Calculated properties

DFT-PBEsol gives a neutral As-on-Ga antisite defect (As$_\text{Ga}$) (site 2 of 2) in In$_2$Ga$_2$AlAs$_5$ in R3m (40-atom cell) an average displacement of first-nearest-neighbor atoms away from the defect site of 0.086 Å and a maximum displacement of a host atom from its unrelaxed position of 0.121 Å.
PBE+D3(BJ) predicts that a neutral Ti monovacancy (V$_\text{Ti}$) in ZrTiS$_4$ in P$\bar{3}$m1 (24-atom cell) has an average displacement of first-nearest-neighbor atoms away from the defect site of -0.022 Å and a maximum displacement of a host atom from its unrelaxed position of 0.099 Å.
DFT-PBEsol predicts that a neutral O vacancy (next to 1 Ge, 1 Hf and 1 Ti) in HfTi2GeO8 in C222 (36-atom cell) has an average displacement of first-nearest-neighbor atoms away from the defect site of 0.043 Å and a maximum displacement of a host atom from its unrelaxed position of 0.495 Å.
DFT-PBEsol predicts that a neutral Si vacancy (site 1 of 2) in GeSiO4 in Pmmm (36-atom cell) has an average displacement of first-nearest-neighbor atoms away from the defect site of 0.142 Å and a maximum displacement of a host atom from its unrelaxed position of 0.203 Å.
DFT-PBE predicts that a neutral Sn monovacancy (V$_\text{Sn}$) (site 3 of 3) in SnSiGe$_2$ in P3m1 (36-atom cell) has an average displacement of first-nearest-neighbor atoms away from the defect site of -0.445 Å and a maximum displacement of a host atom from its unrelaxed position of 0.555 Å.
DFT-PBEsol predicts that a neutral Sb monovacancy (V$_\text{Sb}$) in LiSbS$_2$ in C2/c (32-atom cell) has an average displacement of first-nearest-neighbor atoms away from the defect site of 0.091 Å and a maximum displacement of a host atom from its unrelaxed position of 0.176 Å.
DFT-PBE gives a neutral Hg monovacancy (V$_\text{Hg}$) in PtHg$_4$ in Im$\bar{3}$m (25-atom cell) an average displacement of first-nearest-neighbor atoms away from the defect site of 0.057 Å and a maximum displacement of a host atom from its unrelaxed position of 0.261 Å.
PBE+D3(BJ) gives a neutral Mg-on-Si antisite defect (Mg$_\text{Si}$) in MgAl$_2$SiO$_6$ in P$\bar{3}$m1 (40-atom cell) an average displacement of first-nearest-neighbor atoms away from the defect site of 0.154 Å and a maximum displacement of a host atom from its unrelaxed position of 0.172 Å.
DFT-PBE gives a neutral O monovacancy (V$_\text{O}$) (next to 2 Sn and 1 Zr) in ZrSn$_2$GeO$_8$ in I$\bar{4}$ (24-atom cell) an average displacement of first-nearest-neighbor atoms away from the defect site of -0.032 Å and a maximum displacement of a host atom from its unrelaxed position of 0.452 Å.
DFT (r2SCAN) predicts that a neutral Pd-on-Si antisite defect (Pd$_\text{Si}$) in Pd$_2$Si in Pnma (24-atom cell) has an average displacement of first-nearest-neighbor atoms away from the defect site of 0.166 Å and a maximum displacement of a host atom from its unrelaxed position of 0.644 Å.
DFT-PBEsol gives a neutral C monovacancy (V$_\text{C}$) in TiHfCN in R$\bar{3}$m (32-atom cell) an average displacement of first-nearest-neighbor atoms away from the defect site of 0.065 Å and a maximum displacement of a host atom from its unrelaxed position of 0.082 Å.
DFT (r2SCAN) predicts that a neutral O monovacancy (V$_\text{O}$) (site 2 of 6) in Pb$_3$SnTi$_2$O$_9$ in P1 (45-atom cell) has an average displacement of first-nearest-neighbor atoms away from the defect site of -0.152 Å and a maximum displacement of a host atom from its unrelaxed position of 0.469 Å.
DFT-PBEsol predicts that a neutral Ga-on-Se antisite defect (Ga$_\text{Se}$) (3-fold site) in lacunar spinel GaTa$_4$Se$_8$ (26-atom cell) has an average displacement of first-nearest-neighbor atoms away from the defect site of -0.183 Å and a maximum displacement of a host atom from its unrelaxed position of 0.226 Å.
PBE+D3(BJ) gives a neutral Bi monovacancy (V$_\text{Bi}$) (site 1 of 3) in BiSbTe$_2$ in P3m1 (36-atom cell) an average displacement of first-nearest-neighbor atoms away from the defect site of -0.036 Å and a maximum displacement of a host atom from its unrelaxed position of 0.240 Å.
DFT-PBEsol gives a neutral N monovacancy (V$_\text{N}$) in ZrN in P6$_3$/mmc (under +1.5% of biaxial strain in the (0001) plane, 36-atom cell) an average displacement of first-nearest-neighbor atoms away from the defect site of 0.050 Å and a maximum displacement of a host atom from its unrelaxed position of 0.100 Å.
DFT-PBE predicts that a neutral In-on-P antisite defect (In$_\text{P}$) in In$_3$AlGa$_2$P$_3$As$_3$ in P31m (36-atom cell) has an average displacement of first-nearest-neighbor atoms away from the defect site of 0.172 Å and a maximum displacement of a host atom from its unrelaxed position of 0.254 Å.